Si vacancy with added H near the interface of nitrided SiO2 on 4H-SiC(11-20), interface 1, depth 2.2 Å on the 4H-SiC side by HISS (remark: one site in one model; the defect moves or rebonds away from this site; the passivant doesn't stay bonded at the defect; includes a wider rearrangement of the stack; its depth differs with its charge; not checked against measurements) → hydrogen binding energy (positive when bound, relative to the free atom) for a charge-conserving reaction at q = +2 2.50 eV
near-interface B_Si–H complex in SiO2/Si(001) model 3, Si side of interface 1, d = 3.5 Å by HSE06 (remark: one site in one model; not checked against measurements) → hydrogen binding energy (positive when bound, relative to the free atom) for a charge-conserving reaction at q = 0 2.83 eV, hydrogen binding energy (positive when bound, relative to the free atom) for a charge-conserving reaction at q = -1 1.80 eV, binding energy referenced to a single H atom in vacuum (p-type limit with E_F at the Si VBM, positive for exothermic binding) 2.80 eV, E_bind (isolated H atom reference, E_F = E_V + E_g/2 of Si, > 0 if bound) 2.23 eV, energy required to remove H as a free atom with E_F at the bottom of the Si conduction band 1.80 eV
C_O + H near the interface of amorphous SiO2 on amorphous InGaZnO4, within non-crystalline InGaZnO4, 2.5 Å from interface no. 2 by HISS (remark: one site in one model; includes a wider rearrangement of the stack; its depth differs with its charge; not checked against measurements) → hydrogen binding energy (positive when bound, relative to the free atom) for a charge-conserving reaction at q = +1 3.97 eV, hydrogen binding energy (positive when bound, relative to the free atom) for a charge-conserving reaction at q = 0 3.18 eV, hydrogen binding energy (positive when bound, relative to the free atom) for a charge-conserving reaction at q = -1 4.27 eV, detachment energy of hydrogen as a free atom when the Fermi level lies at the conduction band edge of amorphous InGaZnO4 3.00 eV
Si-site P complexed with H in the vicinity of the Si(001)–HfSiO4 interface, interface 1 (HfSiO4 on the upper Si(001) face), 3.2 Å into the Si by HISS (remark: one site in one model; not checked against measurements) → hydrogen binding energy (positive when bound, relative to the free atom) for a charge-conserving reaction at q = 0 2.34 eV, energy required to remove H as a free atom with E_F at the bottom of the Si conduction band 2.33 eV